DFT results

Crystal  Space group  System  Functional  Volume per atom [Å³ per atom]
CrWO<sub>6</sub>  Pm, monoclinic  -  PET-OMAD-S+D3(BJ) (machine-learned potential)  14
GaSb-I  -  -  DFT (PBEsol)  29
Co3Cu3Sn2  Amm2  -1.5% biaxial strain in the (001) plane  SevenNet-l3i5 (machine-learned potential)  13
Al<sub>12</sub>NbTaTi<sub>2</sub>  Pmmm, orthorhombic  -1% uniaxial deformation along [100]  DFT (r2SCAN)  16